First-principles data

Compound  System  Theory  Remark  Result
amorphous oxide with a metal composition of In:Ga:Zn = 3:1:1  O atom (bonded to 2 In and 1 Zn; 2.57 Å from the defect) at interstitial H (charge -1; as H on metal; nearest metals In at 1.8 Å, Zn at 1.9 Å, Ga at 2.7 Å, In at 2.9 Å and In at 3.3 Å)  HSE06 on r²SCAN geometries  such values missed their lab check; a learned potential made the glass; usually not the lowest form at this charge  C_Q(¹⁷O) 5.52 MHz
a-InGaZnO4 model prepared by cooling at 3 K/ps  O atom (bonded to 1 In and 3 Zn; 3.44 Å from the defect) at interstitial H (charge -1; as a hydroxyl; nearest metals Ga at 2.4 Å, In at 2.4 Å, Zn at 2.4 Å, In at 2.7 Å and Ga at 3.4 Å)  HSE06 on r²SCAN geometries  such values missed their lab check; a learned potential made the glass; metals trap two of the electrons, and in HSE06 such forms are almost never as stable as charge +1; includes a lasting rearrangement of the glass  C_Q(¹⁷O) 2.46 MHz
indium gallium oxide (amorphous, 3 In per 1 Ga)  O atom (bonded to 4 In; 3.26 Å from the defect) (the lower in coupling of 2 such) at interstitial H (charge -1; as H on metal; nearest metals In at 1.8 Å, In at 1.9 Å, Ga at 2.8 Å, Ga at 3.0 Å and Ga at 3.7 Å)  r²SCAN  such values missed their lab check; a learned potential made the glass; usually not the lowest form at this charge  C_Q(¹⁷O) 1.53 MHz; EFG tensor asymmetry 0.40
amorphous form of In2O3  O atom (bonded to 3 In at 2.03 to 2.13 Å) (the 2nd highest in coupling of 3 such), defect-free, quenched sample 4  r²SCAN with semicore states  such values missed their lab check; a learned potential made the glass  C_Q(¹⁷O) 4.98 MHz
amorphous oxide with a metal composition of In:Ga:Zn = 2:3:1  O atom (bonded to 1 In and 2 Ga; 2.83 Å from the defect) at an O vacancy holding one H (charge -1; as H on metal; the missing O was bonded to 1 In and 2 Ga; nearest metals Ga at 1.8 Å, Ga at 1.8 Å, In at 2.1 Å, Ga at 3.6 Å and Ga at 3.6 Å)  r²SCAN  such values missed their lab check; a learned potential made the glass; it may ionize in a larger cell; metals trap two of the electrons, and in HSE06 such forms are almost never as stable as charge +1  C_Q(¹⁷O) 5.08 MHz; EFG tensor asymmetry 0.43
amorphous Ga2O3  O atom (bonded to 2 Ga at 1.77 to 1.80 Å), defect-free, quenched sample 1  LAK on r²SCAN geometries  such values missed their lab check; a learned potential made the glass  C_Q(¹⁷O) -6.94 MHz
amorphous In-Ga-Zn oxide (In:Ga:Zn = 5:1:6)  O atom (bonded to 2 In and 2 Zn at 2.02 to 2.25 Å), defect-free, quenched sample 1  r²SCAN  such values missed their lab check; a learned potential made the glass  C_Q(¹⁷O) -2.23 MHz; EFG tensor asymmetry 0.81
gallium zinc oxide (amorphous, 1 Ga per 1 Zn)  O atom (bonded to 4 Zn; 3.08 Å from the defect) at interstitial H (charge +1; as a hydroxyl; nearest metals Ga at 2.2 Å, Zn at 2.4 Å, Zn at 2.5 Å, Zn at 2.6 Å and Ga at 2.7 Å)  HSE06 on r²SCAN geometries  such values missed their lab check; a learned potential made the glass  C_Q(¹⁷O) 3.54 MHz